Calculated properties

formula & symmetry & system & method & remark & calculated electronic band gap [eV] \\
\hline
Ga$_{3}$O$_{3}$N & Imm2, orthorhombic & - & HSE06 & - & 2.42 \\
Ta$_{4}$Bi$_{5}$NaO$_{18}$ & Cm, monoclinic & - & HSE06 & - & 4.10 \\
Ni$_{3}$NaH$_{6}$ & C2/m, monoclinic & - & r2SCAN & - & 0.00 \\
Au$_{16}$Ho$_{4}$H & P4/m, tetragonal & NM calculation & r2SCAN & 4f levels left out & 0.00 \\
tetragonal ZrOS & P4/nmm, tetragonal & - & HSE06 & - & 1.60 \\
La5Pb3 & P63/mcm & - & r2SCAN+rVV10 & - & 0.00 \\
Bi12MnTa3O28 & P1 & - & HSE06 & - & 0.83 \\
Ba5SrO6 & C2/m & - & PBEsol & - & 1.98 \\